Computed values

r²SCAN+rVV10 predicts that the (1 1 0) surface of Mn3V2Ta (No. 123) (8.2 Å thick) (remark: doubtful) has a vacuum work function of 4.77 eV. r²SCAN+D3(BJ)-ATM gives LuGaO3 (R-3c) an enthalpy of formation of -2.92 eV atom⁻¹.